Simulation summary

[HSE06] rhombohedral Y₂LuAlO₆ in R3̄, #148, ε_biax = -2% in the (101̄0) plane: calculated band gap = 5.7 eV